compound; space group; system; functional; result
CdₓMn₁₋ₓSe (x = 0.25); F4̄3m, No. 216; chemically disordered alloy; r2SCAN+rVV10; mean absolute spin magnetic moment within Mn atomic spheres 4.24 Bohr magnetons
CaVₓTi₁₋ₓO₃ (x = 0.625); Pnma, No. 62; chemically disordered alloy; r2SCAN+U; mean absolute spin magnetic moment within V atomic spheres 0.75 Bohr magnetons